DFT results

crystal  system  theory  remark  E_ads − E_ads(clean surface), positive if weaker [eV]
NH2NH adsorbed on Ru(0001) precovered with 1.9 chd per nm²  1.59 nm² cell, chd: 1,3-cyclohexadiene  rev-vdW-DF2  this method missed its lab check on clean surfaces; the clean surface's cell may differ in width  0.34
NH₃ on the (110) surface of molybdenum precovered with 1.1 C₆H₆ species per nm²  1.75 nm² of surface per periodic cell  r²SCAN+rVV10//rev-vdW-DF2  the same calculation in rev-vdW-DF2 missed its lab check on clean surfaces; the clean surface's cell may differ in width  0.11
hydrogen adatom on the (111) face of iridium with a pre-existing adlayer of 1.9 2,4-pentanedionate ligands per nm²  1.61 nm² cell, acac: acetylacetonate  RPBE//rev-vdW-DF2  the same calculation in rev-vdW-DF2 missed its lab check on clean surfaces; the clean surface's cell may differ in width  0.01
HCOOH on the (111) surface of rhodium precovered with 4.0 CH₃C species per nm²  1.01 nm² of surface per periodic cell  RPBE//rev-vdW-DF2  the same calculation in rev-vdW-DF2 missed its lab check on clean surfaces; an adsorbed state may be short-lived  0.14
Al(C2H5)3 adsorbed on Al/Ni-terminated NiAl(110) precovered with 5.3 C2H5 per nm²  0.94 nm² cell  RPBE//rev-vdW-DF2  the same calculation in rev-vdW-DF2 missed its lab check on clean surfaces; the layer rearranges into a lower form than its reference; an adsorbed state may be short-lived; it binds differently on the clean surface  0.13